Simulation summary

## ordered RbBr0.5Cl2.5 (P2_1/m)
r²SCAN+rVV10 results
dn_avg/dP: 48.65 10⁻³ per GPa
maximum stress-optic constant C: 86.9 per TPa
maximum M2 (longitudinal acoustic mode): 106.78 10⁻¹⁵ s³/kg
max. Brillouin FOM (n⁷p²/ρv): 1573.5 10⁻⁹ m² s/kg

## strontium cyanamide (Pnnm)
r2SCAN results
dn_avg/dP: 7.60 10⁻³ per GPa
maximum stress-optic constant C: 50.57 per TPa
maximum M2 (longitudinal acoustic mode): 9.87 10⁻¹⁵ s³/kg
max. Brillouin FOM (n⁷p²/ρv): 391.1 10⁻⁹ m² s/kg

## Th3Al2Be3O12 (Ia-3d)
r2SCAN results
dn_avg/dP: 0.55 10⁻³ per GPa
maximum stress-optic constant C: 1.53 per TPa
maximum M2 (longitudinal acoustic mode): 0.12 10⁻¹⁵ s³/kg
max. Brillouin FOM (n⁷p²/ρv): 10.7 10⁻⁹ m² s/kg